| Crystal | Space group | Case | Theory | Calculated smallest direct gap [eV] |
|---|---|---|---|---|
| monoclinic lithium azide | C2/m | - | hybrid DFT (HSE06) | 5.561 |
| tetragonal Br5Cs2IZr | I4mm | +1.6% biaxial strain in the (100) plane | r2SCAN+rVV10 | 2.706 |